When chlorine replacing selenium (site 1 of 3) in ordered In0.25Ga0.75Se0.75S0.25 in No. 156 (1 in 12) is calculated with PBE+D3 (remark: doubtful: it includes the strain energy of another functional's geometry), the ΔE_sub is 0.62 eV.
We ran DFT-PBEsol on a (100) thin film of WTa (about 11 Å thick, with Ru for the outermost W) and found that its DOS within ~0.2 eV of EF is 0.855 states/eV per atom.
We ran PBE+D3 on a CdMg2O3(10-10) slab in No. 164 (10.8 Å film) (remark: doubtful: it includes the strain energy of another functional's geometry) and found that its E_surf is 2.53 J/m2.
When a gamma''-FeN(110) slab (5.9 Å film) is calculated with DFT (LDA) (remark: doubtful: the gap is so narrow that the bands may be crossed or inverted), the calculated electronic band gap is 0.04 eV.